Computed values

When β-yttrium pyrosilicate ((100)-plane biaxial strain: +1.5%) is calculated with r²SCAN, the low-frequency dielectric constant is 8.7.
When NbCo$_{2}$B$_{4}$ (Immm, #71) is calculated with BEEF-vdW, the N(E) within ~0.2 eV of E$_{F}$ is 0.308 states/eV per atom.
We ran PBEsol on monoclinic hafnia (P2$_{1}$/c, #14) ((010)-plane biaxial strain: -2%) and found that its E(ε) − E(0) is 8.143 meV per atom and its average in-plane stress (tensile positive) is -5.582 GPa.
We ran r²SCAN on Be$_{3}$Zn$_{5}$S$_{5}$Se$_{3}$ (P3m1, #156) and found that its conduction-band effective mass is 0.25 m_e.